First-principles data

BaB2SiTe6 (P1, #1)
functional: M05-2X
calculated VBM–CBM gap: 4.2 eV

Hf4TaW3Si4 (I-42m, #121), -1.5% biaxial strain in the (001) plane
functional: optB88-vdW
calculated VBM–CBM gap: 0.0 eV

SrCu2O2 (I41/amd), +1% uniaxial strain along [001]
functional: B1WC
calculated VBM–CBM gap: 3.1 eV
lab value: unstrained SrCu2O2 (tetragonal, I41/amd): optical gap = 3.3 eV (direct, approximate)

Ba2SrMgO (P4/mmm, #123)
functional: HSE06 hybrid DFT
calculated VBM–CBM gap: 0.0 eV